DFT results

Task: estimate the DFT-r2SCAN result for trigonal BaMg2Sb2 in P-3m1.
Answer: net magnetic moment μ 0.00 μB/atom